DFT results

bare Ir(111) surface, ordered monolayer of the thiol C10H5F17S (R-SH → RS* + ½ H2, R = 1H,1H,2H,2H-perfluorodecyl), Γ = 3.14 molecules nm⁻², 2/cell by BEEF-vdW on rev-vdW-DF2 geometries (remark: this kind of calculation missed its lab check; such changes were mostly too negative) => coating-induced work function change -0.32 eV